Computed values

formula, case, functional, remark, smallest bond length between B of the adsorbate and Mo of the surface [Å], smallest bond length between H of the adsorbate and Mo of the surface [Å], longest B-H bond length in the adsorbate [Å]
BH3 adsorbed on Mo(321) with an F precoverage of 10.8 nm⁻², 1.11 nm² cell, rev-vdW-DF2, "the layer rearranges into a higher form than its reference, and a lower one may exist", 2.24, 1.88, 1.31